DFT results

Compound; System; Theory; Remark; Oxygen-17 quadrupolar coupling C_Q [MHz]; EFG asymmetry parameter η
low-density a-InGaZnO4 (ρ = 4.75 g/cm³); "O atom (bonded to 1 In and 2 Ga; 3.53 Å from the defect) at an O vacancy holding one H (charge +1; as H on metal; the missing O was bonded to 1 In, 1 Ga and 1 Zn; nearest metals In at 2.0 Å, Zn at 2.0 Å, Ga at 3.4 Å, In at 3.6 Å and Zn at 4.1 Å)"; DFT-r2SCAN; "such values missed their lab check; a learned potential made the glass"; 4.36; 0.17